Computed values

| crystal | case | method | remark | F 1s core ionization energy (relative to the vacuum level of the surface with no adsorbate, calibrated using one experimental peak) [eV] |
|---|---|---|---|---|
| α-cristobalite SiO2(101) with 4.9 single silanols per nm² | F atom (bonded to Sn; accepting an H bond from O; one of 2 alike) of intact adsorbed SnF4, coverage 0.61 per nm² | PBEsol ΔSCF on r2SCAN+rVV10 geometries | its lab check passed, but had no case like this | 690.94 |
| Si(100)-p(2×2) (clean, buckled dimers) | F atom (bonded to C; one of 6 alike) of intact adsorbed hexafluoroacetylacetone (enol), surface coverage 0.85 nm⁻² | PBEsol ΔSCF on r2SCAN+rVV10 geometries | its lab check passed, but had no case like this | 693.00 |